First-principles data

With rev-vdW-DF2, we obtain for SiBr$_{3}$CH$_{3}$* dissociation to SiBr$_{2}$CH$_{3}$* and Br* on Mo/Si-terminated t-MoSi$_{2}$(110) (remark: further bonds break past the saddle) a Si-Br distance in the transition state (breaking bond) of 4.13 Å, a magnitude of the transition state's imaginary frequency (rigid slab) of 42 cm-1, a net Bader charge on the adsorbate in the transition state of -1.01 e and a zero-point correction to the forward barrier of -0.01 eV.